DFT results

crystal & symmetry & case & theory & result \\
\hline
YPdP & P63/mmc & +3% biaxial strain in the (0001) plane & PET-OMat-S (machine-learned potential) & ΔE vs. the undeformed cell 25.83 meV/atom; average in-plane stress (tensile positive) 7.071 GPa \\
face-centered cubic platinum & - & +1% uniaxial strain parallel to [111] & GFN1-xTB (tight binding) & ΔE vs. the undeformed cell -0.645 meV/atom; σ$_{uniaxial}$ (tensile > 0) -0.842 GPa \\
TiNbRh$_4$Al$_2$ & Pmm2 & - & HSE & theoretical band gap E$_g$ 0.0 eV \\
W3Mo & P4/mmm & - & PET-OMAD-S (machine-learned potential) & incompressibility 287 GPa \\